{"compound": "amorphous In-Ga mixed oxide with a molar In-to-Ga ratio of 2:1", "system": "O atom (bonded to 3 In; 3.01 Å from the defect) at an O vacancy with one H 2.6 Å away (charge -1; as H on metal; the missing O was bonded to 3 In and 1 Ga; the metals nearest to the vacant site are In at 1.7 Å, Ga at 2.2 Å, In at 2.2 Å, Ga at 2.5 Å and Ga at 3.5 Å)", "method": "r²SCAN", "remark": "not checked against measurements; a learned potential made the glass; metals trap two of the electrons, and in HSE06 such forms are almost never as stable as charge +1; without the cell's charged background, about 0.2 eV higher per unit of positive charge; with the core hole its sign may differ", "O 1s BE shift (initial state only) vs. mean O BE of the defect-free film [eV]": -0.49, "O 1s binding energy shift without final-state effects, relative to the same atom in the absence of the defect [eV]": 0.11}
{"compound": "CH3O adsorbate on Ir(111) precovered with ethylcyclopentadienyl at an areal density of 1.9 nm⁻²", "system": "slab cell with a surface area of 1.61 nm²", "method": "r2SCAN+rVV10//rev-vdW-DF2", "remark": "the same calculation in rev-vdW-DF2 missed its lab check on clean surfaces; the clean surface's cell may differ in width", "shift in adsorption energy vs. the clean surface (positive if weaker) [eV]": 0.01}
{"compound": "amorphous Ga2O3", "system": "O atom (bonded to 3 Ga at 1.83 to 1.90 Å), defect-free, quenched sample 6", "method": "r2SCAN with semicore states", "remark": "such values missed their lab check; a learned potential made the glass", "nuclear quadrupole coupling constant C_Q of ¹⁷O [MHz]": 4.97}
{"compound": "4H-SiC substrate with its polar faces covered by nitrided SiO2", "system": "O atom (bonded to 2 Si at 1.61 to 1.62 Å with an angle of 136°; 2.2 Å from the defect's centre; 2.2 Å into the amorphous SiO2 from the interface at the C face (000-1) of 4H-SiC) at an O vacancy (charge 0; 3.4 Å into the amorphous SiO2 from the interface at the C face (000-1) of 4H-SiC) in a stack", "method": "HSE06 ΔSCF", "remark": "atoms' shifts narrowly missed their lab check; one small model of the interface", "O 1s binding energy shift relative to the average inside the defect-free amorphous SiO2 [eV]": -0.35}
{"compound": "gaseous LaEt3", "system": "name: triethyllanthanum", "method": "ωB97X-D3(BJ)", "vibrational zero-point energy [eV]": 5.083}
{"compound": "zinc-blende GaAs", "space_group": "F-43m", "system": "As on Ga's site next to interstitial H, charge 0, spin 1/2, about C3v symmetry, nucleus: Ga with 4 As at 2.44 to 2.45 Å, 2.45 Å from the atom with the most spin, mean of 6 alike", "method": "DD-PBE0 on HSE06 geometries", "remark": "this charge is never the stable one", "site spin magnetisation (Voronoi-cell integration) [electrons]": 0.007}
{"compound": "fluorinated rutile GeO2(110) with 5.6 terminal F/nm² and 5.6 bridging F/nm², plus 3.7 adsorbed HF/nm²", "system": "1.07 nm² slab cell", "method": "r2SCAN+rVV10", "remark": "a rebuilt layer, which a real surface needn't reach; from a provisional projection; sensitive to the slab's thickness", "F-Ge ICOHP (avg.), added F attached to 1 Ge [eV]": -8.13, "mean F-Ge bond order (ICOBI) for added F bonded to 1 Ge": 0.73}
{"compound": "HCN adsorbed on (112)-oriented, Si-terminated tetragonal WSi2 after prior adsorption of 12.1 N atoms/nm²", "system": "slab cell with a surface area of 1.24 nm²", "method": "rev-vdW-DF2", "remark": "this method missed its lab check on clean surfaces; the surface itself rearranges; the layer rearranges into a lower form than its reference; the layer has a lower arrangement that the search missed; may include a further rebuilding of the surface", "adsorption energy E_ads (negative = bound) [eV]": -2.15}
{"compound": "S-for-N substitution at a threefold N bonded to three Ga, close to the interface between SiO2 and the polar faces of Al0.25Ga0.75N", "system": "1.1 Å deep in Al0.25Ga0.75N, interface 2, N-face (000-1) Al0.25Ga0.75N/SiO2", "method": "HSE", "remark": "one site in one model; shallow levels aren't counted; the carrier is trapped on other atoms nearby", "q(EF = E_VBM), Al0.25Ga0.75N [e]": 1, "charge state with the lowest formation energy for EF at the CBM of Al0.25Ga0.75N [e]": 0.00}
{"compound": "monoclinic HfO2", "space_group": "#14", "system": "defect pair of a C dopant on an O site and an O vacancy, at O sites with 4 Hf neighbors (average 2.20 Å) and 3 Hf neighbors (average 2.08 Å), spin moment 1 μB in the +1 charge state and 0 μB in the 0 charge state", "method": "DD-r2SCAN + one-dimensional multiphonon theory with HSE06 coupling", "remark": "one charge is never the lowest (negative U); the host also self-traps holes; from an extrapolated curve; such values missed their lab check badly, and real capture can be far faster", "hole trapping cross-section at 300 K, direct multiphonon mechanism, trap charge 0 before capture [cm²]": 2.1e-24}
{"compound": "hydrogen-terminated silicon (100) in the 2×1 reconstruction (one H at each end of every dimer)", "system": "one impact of a neutral 50 eV Ar atom, incident 75° off normal, on a line 1.98 Å from H 1.4 Å above the top and 1.01 Å from H 1.4 Å above the top, slab at 0 K, depth measured down from the highest host atom, negative above it", "method": "r2SCAN molecular dynamics", "remark": "one trajectory, not a mean", "Ek(projectile) at t = 0.8 fs [eV]": 50.01, "Ek(projectile) at t = 5 fs [eV]": 49.95, "Ek(projectile) at t = 9.2 fs [eV]": 49.79, "Ek(projectile) at t = 13.4 fs [eV]": 49.59, "Ek(projectile) at t = 17.6 fs [eV]": 49.57, "Ek(projectile) at t = 21.8 fs [eV]": 49.68}
{"compound": "cubic diamond (C)", "system": "defect pair of a S substitutional and a S substitutional, charge-state-specific ground-state geometry", "method": "HSE", "formation energy change ΔE_form at the VBM for defect charge +1 and a -1.5% hydrostatic change in cell volume [meV]": 676, "formation energy change ΔE_form at the VBM for defect charge +1 and a +1.5% hydrostatic change in cell volume [meV]": -660, "change in defect formation energy at -2% biaxial strain in the (001) plane, most favorable orientation, charge state +1, Fermi level at the VBM [meV]": 1505, "change in defect formation energy at +2% biaxial strain in the (001) plane, most favorable orientation, charge state +1, Fermi level at the VBM [meV]": -1642, "strain-induced shift in formation energy for the lowest-energy defect orientation, uniaxial stress along [110], -1% strain, q = +1, EF = E_VBM [meV]": 323, "strain-induced shift in formation energy for the lowest-energy defect orientation, uniaxial stress along [110], +1% strain, q = +1, EF = E_VBM [meV]": -615}
{"compound": "hydroxyl-covered hexagonal La2O3(0001) bearing 10.0 OH groups per square nanometer", "system": "surface O atom (bonded to 3 La, and to Al of the adsorbate; 0.3 Å below the adsorbate-free surface's top heavy atom) beside the adsorbed product of the step O-AlCl2* + H2O → O-AlCl(OH)* + HCl (earlier: AlCl3 monomer binds at O-H and loses Cl as HCl), at a coverage of 0.83/nm²", "method": "r2SCAN ΔSCF on r2SCAN+rVV10 geometries", "remark": "its lab check passed, but had no case like this; one of several forms of this termination; the surface is metastable, as it has a lower form; the substrate's O line converged slowly; the product may have lower forms; a little less sure, as it converged slowly", "O 1s relative binding energy (substrate line set to zero) [eV]": 0.75, "core-hole screening contribution to the O 1s BE shift relative to the substrate signal [eV]": 0.74}
{"compound": "Ge at the Σ3 (112)[1-10] symmetric tilt grain boundary in fcc Rh", "system": "one solute atom per 0.71 nm²", "method": "r²SCAN", "remark": "only its sign was checked against measurements", "solute-induced change in the work of separation per solute atom in the Rice-Wang model, lowest-energy site on either fracture surface (negative = embrittling) [eV]": -1.01, "ΔW_sep (solute at its lowest-energy fracture-surface site) [J m⁻²]": -0.23}
{"compound": "a-InGaZnO4", "system": "reaction Ga-O + NH3 → Ga-NH2 + H-O of one molecule with one Ga-O bond, attack on the Ga of one GaO5 unit, at a 1.85 Å bond selected for a low-lying product, leaving O shared by 1 Ga and 2 In at 97° and 150° to that bond", "method": "rev-vdW-DF2 on r2SCAN+rVV10 geometries", "remark": "barely checked against measurements; a learned potential made the glass; other bonds change too; probably about 0.2 eV too low, to judge by coupled cluster on molecules; the search is unsure in glasses with a metal; the attacked bond doesn't fully break; includes a lasting rearrangement of the glass", "transition state energy ETS (referenced to the free gas and pristine glass) [eV]": 1.48}
{"compound": "gaseous Co(CO)2(NO)(py)", "system": "name: dicarbonyl(nitrosyl)(pyridine)cobalt", "method": "binary-encounter-Bethe (BEB) theory on G0W0 levels//ωB97X-D3(BJ)", "remark": "not checked against measurements; spin-contaminated", "k_ion (Maxwellian electrons, kBT = 2 eV) [m³/s]": 1e-15, "k_ion (Maxwellian electrons, kBT = 3 eV) [m³/s]": 6.1e-15, "k_ion (Maxwellian electrons, kBT = 5 eV) [m³/s]": 3.4e-14, "k_ion (Maxwellian electrons, kBT = 10 eV) [m³/s]": 1.7e-13}
{"compound": "wurtzite AlN", "space_group": "#186", "system": "defect pair of a C dopant on a N site and a Ti dopant on an Al site, charge -1, spin 1/2, about Cs symmetry, nucleus: Al with 3 N at 1.91 to 1.92 Å and 1 C at 1.92 Å, 3.0 Å from the atom with the most spin", "method": "r2SCAN on HSE06 geometries", "quadrupole coupling constant CQ(²⁷Al) [MHz]": -5.05, "site spin magnetisation (Voronoi-cell integration) [electrons]": -0.001}
{"compound": "Al(C2H5)3 adsorbed on Al-terminated Al3Ta(110) precovered with 7.2 Cl per nm²", "system": "1.4 nm² cell", "method": "RPBE//rev-vdW-DF2", "remark": "the same calculation in rev-vdW-DF2 missed its lab check on clean surfaces; the surface itself rearranges; the layer rearranges into a lower form than its reference; may include a further rebuilding of the surface", "adsorption energy E_ads (negative = bound) [eV]": 0.23}
{"compound": "extra O atom at an interstitial site near the amorphous HfO2/amorphous In3GaZn2O8 interface", "system": "d = 5.4 Å from interface 2 into a-In3GaZn2O8, bonding: 2 O (q = +2), 2 In + 1 Zn (q = -2)", "method": "HISS", "remark": "one site in one model; a metastable level in HSE06; includes a wider rearrangement of the stack; the defect moves or rebonds away from this site; not converged with the cell's size; its depth differs with its charge; the same calculation in HSE06 missed its lab check", "0/-1 CTL referenced to the VBM of amorphous In3GaZn2O8 [eV]": 2.18, "-1/-2 CTL referenced to the VBM of amorphous In3GaZn2O8 [eV]": 1.28}
{"compound": "O-site F in amorphous In-Zn mixed oxide ([In]:[Zn] = 1:2)", "system": "at an O site originally bonded to Zn at 1.93 Å, Zn at 2.07 Å, Zn at 2.07 Å, Zn at 2.15 Å, Zn at 2.16 Å", "method": "HSE06 (relaxed in HSE06)", "remark": "a learned potential made the glass; not checked against measurements; one site in one model", "Fermi level, counted upwards from the conduction band minimum, at which the ion takes two electrons and parts into a neutral O vacancy and a distant ion (charge +1) [eV]": 0.81}
{"compound": "amorphous In-Zn mixed oxide with a molar In-to-Zn ratio of 1:1", "system": "In atom (bonded to 5 O; 3.71 Å from the defect) at interstitial H (charge -1; as H on metal; nearest metals In at 1.8 Å, In at 1.9 Å, Zn at 2.9 Å, Zn at 3.0 Å and Zn at 3.2 Å)", "method": "HSE06 on r2SCAN geometries", "remark": "such values missed their lab check, which had only other elements; a learned potential made the glass; usually not the lowest form at this charge", "QCC C_Q for In-115 [MHz]": 139}
{"compound": "SiMe4 adsorbed on bare β-Si3N4(0001)", "system": "coverage 0.67 per nm², reacted: split into SiC4H9 (on Si) and 3 × H (on N), 3 C-H bonds opened", "method": "r2SCAN+rVV10", "remark": "not checked against measurements; the surface is metastable, as it has a lower form; other products may be lower", "reactive adsorption energy relative to the gas-phase molecule (negative = exothermic) [eV]": -7.72}
{"compound": "anatase TiO2", "space_group": "#141", "system": "N dopant on an O site, net magnetization 2 μB (q = +3), 1 μB (q = +2), metastable geometry for q = +2", "method": "r²SCAN", "remark": "one charge is never the lowest (negative U); such energies were too low in their lab check", "vertical excitation energy from the defect level to the CBM, initial charge state +2 [eV]": 2.31}
{"compound": "aqueous conversion of [WF4(H2O)2] (octahedral, triplet) to [WF4(H2O)2] (octahedral, singlet)", "method": "r2SCAN-D4/SMD//B3LYP-D4 with no outer waters", "remark": "not checked against measurements", "standard Gibbs energy difference (products − reactants) at 25 °C [kJ/mol]": 81.0}